First-principles data

Within TASK, an O vacancy with 2 La substituting for 2 neighboring Hf near the a-HfO2/a-SiO2 interface (2.7 Å into the amorphous HfO2 from interface 1) (remark: one site in one model; the glass itself may hold the carrier; includes a wider rearrangement of the stack; the same calculation in HSE06 missed its lab check) is found to have a trap energy ET − EV for the 0/-1 transition, with respect to the a-HfO2 valence band of 4.40 eV and a trap energy ET − EV for the -1/-2 transition, with respect to the a-HfO2 valence band of 5.27 eV. near-interface oxygen vacancy in a-HfO2/a-Al2O3 (5.5 Å into the amorphous HfO2 from interface 1, at a site bonded to 3 Hf) was studied in HSE06 (remark: one site in one model; a metastable level; the glass itself may hold the carrier; not converged with the cell's size; a lower structure may be missing; this method missed its lab check), where its trap energy ET − EV for the +2/+1 transition, with respect to the a-HfO2 valence band equals 4.65 eV, its (+2/+1) charge transition level below the CBM of amorphous HfO2 equals 0.90 eV, its trap energy ET − EV for the +2/+1 transition, with respect to the a-Al2O3 valence band equals 4.83 eV and its (+2/+1) charge transition level below the CBM of amorphous Al2O3 equals 0.61 eV.